Relaxed structures from a DFT study of Hg on C's site in C (Fd-3m)

They can include metastable forms, forms that only their symmetry keeps from distorting, and reference structures, such as a clean host or a free molecule. Many lattices were held, and may come from another functional. Learned potentials proposed many of the starting structures, and made any amorphous part.

A supercell with the defect (215 C and 1 Hg atoms, charge -2), relaxed in r2SCAN:
216
Lattice="0 0 10.6793 0 -10.6793 0 10.6793 0 0" pbc="T T T"
C 4.233 -6.903 0.217
C 1.998 -4.667 0.218
C 0.439 -10.239 0.444
C 4.008 -10.239 0.442
C 7.576 -10.246 0.446
C 2.227 -8.464 0.447
C 5.832 -8.502 0.448
C 9.34 -8.461 0.444
C 0.435 -6.673 0.446
C 7.57 -6.677 0.442
C 5.795 -4.896 0.447
C 9.34 -4.892 0.442
C 0.397 -3.067 0.448
C 4.003 -3.105 0.446
C 7.569 -3.109 0.444
C 2.222 -1.33 0.442
C 5.791 -1.331 0.444
C 9.333 -1.323 0.446
C 6.701 -9.371 1.331
C 10.208 -9.37 1.339
C 3.115 -9.35 1.335
C 4.948 -7.617 1.299
C 8.454 -7.567 1.335
Hg 3.116 -5.786 1.333
C 6.68 -5.785 1.335
C 10.229 -5.785 1.335
C 1.282 -3.952 1.298
C 8.455 -4.002 1.335
C 3.115 -2.22 1.335
C 6.701 -2.198 1.339
C 10.208 -2.199 1.33
C 1.332 -0.445 1.335
C 4.897 -0.445 1.335
C 8.454 -0.445 1.335
C 1.281 -7.618 1.372
C 4.949 -3.951 1.372
C 2.222 -10.24 2.227
C 5.791 -10.239 2.225
C 9.333 -10.246 2.224
C 0.397 -8.503 2.221
C 4.003 -8.464 2.223
C 7.569 -8.461 2.225
C 5.795 -6.673 2.223
C 9.34 -6.678 2.227
C 0.436 -4.897 2.223
C 7.57 -4.892 2.227
C 2.227 -3.106 2.223
C 5.833 -3.067 2.221
C 9.341 -3.109 2.225
C 0.439 -1.331 2.225
C 4.008 -1.33 2.227
C 7.577 -1.323 2.224
C 1.998 -6.901 2.452
C 4.232 -4.667 2.452
C 1.325 -9.364 3.124
C 4.894 -9.346 3.114
C 8.452 -9.348 3.118
C 6.677 -7.563 3.114
C 10.215 -7.574 3.124
C 8.455 -5.785 3.117
C 6.694 -3.995 3.124
C 10.233 -4.006 3.113
C 1.336 -2.223 3.113
C 4.904 -2.205 3.124
C 8.457 -2.221 3.118
C 3.115 -0.445 3.117
C 6.678 -0.442 3.118
C 10.23 -0.448 3.118
C 3.078 -7.618 3.169
C 1.283 -5.821 3.167
C 4.949 -5.748 3.169
C 3.151 -3.952 3.167
C 0.44 -10.243 4.01
C 4.006 -10.239 4.011
C 7.564 -10.234 4.006
C 5.783 -8.453 4.003
C 9.337 -8.46 4.01
C 4.003 -6.673 4.015
C 7.569 -6.675 4.011
C 2.227 -4.897 4.014
C 9.341 -4.894 4.01
C 0.447 -3.117 4.003
C 7.573 -3.11 4.01
C 2.225 -1.331 4.01
C 5.79 -1.327 4.01
C 9.346 -1.336 4.006
C 2.229 -8.503 4.053
C 0.397 -6.671 4.053
C 5.833 -4.899 4.053
C 4.002 -3.067 4.053
C 3.111 -9.371 4.921
C 6.674 -9.344 4.894
C 10.232 -9.347 4.897
C 1.325 -7.574 4.914
C 4.893 -7.563 4.897
C 8.452 -7.568 4.899
C 3.115 -5.785 4.9
C 6.701 -5.781 4.921
C 10.208 -5.789 4.921
C 1.336 -4.006 4.896
C 4.904 -3.995 4.914
C 8.457 -4.002 4.899
C 3.119 -2.199 4.921
C 6.677 -2.222 4.897
C 10.235 -2.226 4.894
C 1.332 -0.448 4.899
C 4.898 -0.442 4.899
C 8.454 -0.445 4.896
C 2.226 -10.246 5.796
C 5.786 -10.234 5.784
C 9.344 -10.236 5.785
C 0.44 -8.46 5.793
C 4.006 -8.461 5.789
C 7.564 -8.456 5.784
C 2.222 -6.678 5.789
C 5.791 -6.675 5.789
C 9.333 -6.674 5.796
C 0.439 -4.894 5.788
C 4.008 -4.892 5.79
C 7.577 -4.895 5.796
C 2.225 -3.109 5.788
C 5.79 -3.11 5.793
C 9.346 -3.114 5.783
C 0.444 -1.336 5.783
C 4.004 -1.324 5.796
C 7.566 -1.334 5.785
C 1.332 -9.348 6.677
C 4.898 -9.348 6.672
C 8.454 -9.345 6.675
C 3.115 -7.567 6.675
C 6.678 -7.567 6.672
C 10.23 -7.568 6.677
C 1.332 -5.785 6.674
C 4.897 -5.785 6.675
C 8.454 -5.785 6.675
C 3.115 -4.002 6.674
C 6.678 -4.002 6.677
C 10.23 -4.002 6.672
C 1.332 -2.221 6.672
C 4.898 -2.221 6.677
C 8.454 -2.224 6.675
C 3.115 -0.445 6.675
C 6.676 -0.445 6.675
C 10.233 -0.445 6.675
C 0.444 -10.234 7.565
C 4.004 -10.246 7.553
C 7.566 -10.235 7.563
C 2.224 -8.461 7.56
C 5.79 -8.459 7.557
C 9.345 -8.456 7.565
C 0.439 -6.676 7.56
C 4.008 -6.677 7.559
C 7.576 -6.674 7.553
C 2.222 -4.892 7.559
C 5.791 -4.894 7.56
C 9.333 -4.895 7.553
C 0.44 -3.11 7.556
C 4.006 -3.109 7.56
C 7.564 -3.114 7.565
C 2.226 -1.323 7.552
C 5.786 -1.336 7.565
C 9.344 -1.334 7.563
C 3.119 -9.37 8.428
C 4.904 -7.574 8.435
C 3.115 -5.785 8.449
C 6.701 -5.789 8.428
C 10.208 -5.781 8.428
C 1.325 -3.995 8.435
C 3.111 -2.198 8.428
C 6.677 -9.347 8.452
C 10.235 -9.344 8.455
C 1.336 -7.563 8.453
C 8.457 -7.567 8.451
C 4.894 -4.006 8.453
C 8.452 -4.002 8.45
C 6.674 -2.225 8.455
C 10.232 -2.222 8.452
C 1.332 -0.442 8.45
C 4.898 -0.447 8.451
C 8.454 -0.445 8.453
C 2.224 -10.239 9.338
C 5.79 -10.242 9.339
C 9.345 -10.234 9.343
C 0.447 -8.453 9.346
C 4.001 -8.502 9.297
C 7.572 -8.459 9.339
C 2.227 -6.673 9.335
C 5.832 -6.671 9.296
C 9.34 -6.675 9.338
C 0.397 -4.898 9.296
C 4.003 -4.896 9.334
C 7.569 -4.894 9.338
C 2.229 -3.067 9.296
C 5.783 -3.117 9.346
C 9.336 -3.11 9.339
C 0.44 -1.327 9.339
C 4.006 -1.331 9.338
C 7.564 -1.336 9.343
C 4.904 -9.364 10.225
C 1.336 -9.346 10.236
C 8.457 -9.348 10.231
C 3.151 -7.617 10.182
C 6.694 -7.574 10.225
C 10.232 -7.563 10.236
C 4.948 -5.821 10.182
C 8.454 -5.785 10.232
C 1.281 -5.747 10.181
C 3.078 -3.951 10.181
C 6.676 -4.006 10.235
C 10.215 -3.995 10.225
C 1.325 -2.205 10.225
C 4.893 -2.223 10.236
C 8.452 -2.221 10.231
C 3.115 -0.445 10.232
C 6.678 -0.447 10.231
C 10.23 -0.442 10.231
